amorphous SiO2 with 4.1 OH per nm², reaction [C5H13O2Si]* + Ru(chd)(CO)3 → [C5H13O2Si]Ru(chd)(CO)2* + CO (Ru(chd)(CO)3 = tricarbonyl(1,3-cyclohexadiene)ruthenium) at a full inhibitor layer of trimethoxy(propyl)silane (bound by Si(nPr)(OMe)3 + H* → SiC5H13O2* + CH4O; 2.8 per nm²), less one molecule per cell,, 1.45 nm² cell / rev-vdW-DF2//r2SCAN+rVV10 (remark: not checked against measurements; an unconfirmed saddle; one patch of a glass that a learned potential made; the slab has a lower form) / saddle-point energy relative to the isolated reactants: 1.23 eV / barrier height measured from the adsorbed state: 1.89 eV